Computed values

| formula | space group | system | theory | remark | result |
|---|---|---|---|---|---|
| ScGeO2(BO3) | P21/c | - | r2SCAN | - | E_form -2.70 eV atom⁻¹ |
| ZnMn2SiS5 | No. 35 | - | r2SCAN+rVV10 | - | maximum local magnetic moment 4.10 Bohr magnetons; magnetization 0.00 T; min(E_non-FM) − EFM -126 meV per magnetic atom |
| (100)-oriented Sn2Ge surface | No. 12 | - | r2SCAN | - | workfunction 4.55 eV |
| KTmAgO2 | No. 143 | - | r2SCAN | 4f moments left out | magnetization M 0.00 μB per atom |
| Ba3Sn3Bi4 | Cmmm | - | r2SCAN | - | ρ 7.41 g/cc; E_hull (compound itself excluded from the hull) 131 meV/atom; E_coh 3.06 eV atom⁻¹; DOS at the Fermi level 0.55 per eV per atom |
| SnNb2O5 | No. 7 | - | r2SCAN+rVV10 | - | E_form -2.51 eV atom⁻¹ |
| Nb4BeSi | No. 124 | - | r2SCAN | - | shear elastic modulus 122 GPa; Young modulus 300 GPa |
| spinel CoRh2O4 | - | start: r²SCAN | DFT (r2SCAN) | - | r²SCAN bandgap before the G₀W₀ correction 1.05 eV |
| (110)-oriented Ba3Si(BF4)4F6 surface | No. 1 | - | r2SCAN | - | surface formation energy 0.31 J m⁻² |
| MgTaN2 | No. 166 | - | r2SCAN | - | volume per atom 10.4 Å³/atom |
| BiSbSe3 | No. 11 | - | r2SCAN+rVV10 | - | volume per atom 29.4 Å³/atom |
| SrLaCuMnO6 | No. 146 | - | r2SCAN+U | - | compression modulus 171 GPa |